DFT results

With GGA-PBEsol, we obtain for monoclinic ordered SrZn₀.₅Cd₀.₅OS (space group No. 8) a theoretical direct band gap of 2.049 eV.